## FeCo5Ir6 (space group P2/m)
r²SCAN results
E_form: 0.03 eV/atom